formula; system; theory; remark; nuclear quadrupole coupling constant C_Q of ¹⁷O [MHz]
amorphous InGaZnO4 (cooled at 270 K/ps); "O atom (bonded to 3 In and 1 Zn; 2.98 Å from the defect) at interstitial H (charge +1; as a hydroxyl; nearest metals Zn at 2.6 Å, Zn at 2.6 Å, Zn at 2.7 Å, In at 2.9 Å and Ga at 3.1 Å)"; LAK on r²SCAN geometries; "such values missed their lab check; a learned potential made the glass"; -2.71